First-principles data

| compound | symmetry | theory | result | measured |
|---|---|---|---|---|
| CsMgCuC4 | I-4m2 | DFT (r2SCAN) | density 3.05 g/cm^3; signed distance to the hull of all other phases (positive above) 567 meV per atom; E_coh 4.77 eV atom⁻¹ | - |
| PbMgBa | P4/nmm | DFT (r2SCAN) | density 5.99 g/cm^3; signed distance to the hull of all other phases (positive above) -89 meV per atom; E_coh 2.83 eV atom⁻¹; electronic density of states at the Fermi level N(EF) 0.08 per eV per atom | - |
| Ni3K2S4 | Fddd | r2SCAN+rVV10 | density 3.50 g/cm^3; signed distance to the hull of all other phases (positive above) -56 meV per atom; E_coh 4.07 eV atom⁻¹ | - |
| GaCr4Se8 | Imm2 | DFT (PBE) | density 5.30 g/cm^3; E_coh 3.62 eV atom⁻¹; electronic density of states at the Fermi level N(EF) 0.52 per eV per atom | - |
| CmFe4P12 | Im-3 | DFT (r2SCAN) | density 5.97 g/cm^3; signed distance to the hull of all other phases (positive above) 6 meV per atom; E_coh 4.25 eV atom⁻¹; electronic density of states at the Fermi level N(EF) 0.21 per eV per atom | - |
| Fe4Ta7Si2C7 | I4/mmm | DFT (r2SCAN) | density 11.94 g/cm^3; signed distance to the hull of all other phases (positive above) 38 meV per atom; E_coh 7.36 eV atom⁻¹; electronic density of states at the Fermi level N(EF) 0.36 per eV per atom | - |
| Na3MoSe3 | R-3 | DFT (r2SCAN) | density 3.47 g/cm^3; signed distance to the hull of all other phases (positive above) 81 meV per atom; E_coh 3.33 eV atom⁻¹ | - |
| Hf2SrO4F2 | C2/c | r2SCAN+rVV10 | density 8.04 g/cm^3; signed distance to the hull of all other phases (positive above) 83 meV per atom; E_coh 7.09 eV atom⁻¹ | - |
| In2PdMg3Ho3 | P-62m | DFT (r2SCAN) | density 7.02 g/cm^3; signed distance to the hull of all other phases (positive above) 7 meV per atom; electronic density of states at the Fermi level N(EF) 0.63 per eV per atom | - |
| Y3Pd2 | R-3 | DFT (PBEsol) | density 6.74 g/cm^3; electronic density of states at the Fermi level N(EF) 1.07 per eV per atom | - |
| U2Os4Ir2B | I4/mmm | DFT (r2SCAN) | density 19.73 g/cm^3; signed distance to the hull of all other phases (positive above) 24 meV per atom; E_coh 7.50 eV atom⁻¹; electronic density of states at the Fermi level N(EF) 0.86 per eV per atom | - |
| BaSnF4 | P4/nmm | r2SCAN+rVV10 | density 5.49 g/cm^3; signed distance to the hull of all other phases (positive above) -40 meV per atom; E_coh 4.93 eV atom⁻¹ | density 5.15 g/cm³ (tetragonal, X-ray density) |
| Be4Ni5B | P4/m | DFT (r2SCAN) | density 6.65 g/cm^3; signed distance to the hull of all other phases (positive above) 35 meV per atom; E_coh 4.85 eV atom⁻¹; electronic density of states at the Fermi level N(EF) 0.41 per eV per atom | - |
| BiHg3I3 | P31m | r2SCAN+rVV10 | density 7.90 g/cm^3; signed distance to the hull of all other phases (positive above) 58 meV per atom; E_coh 1.54 eV atom⁻¹ | - |
| NiLaSiN | P4/nmm | DFT (r2SCAN) | density 6.53 g/cm^3; E_coh 5.71 eV atom⁻¹; electronic density of states at the Fermi level N(EF) 0.46 per eV per atom | - |
| BiPbZr6 | C2 | DFT (r2SCAN) | density 8.28 g/cm^3; signed distance to the hull of all other phases (positive above) 15 meV per atom; E_coh 5.18 eV atom⁻¹; electronic density of states at the Fermi level N(EF) 0.72 per eV per atom | - |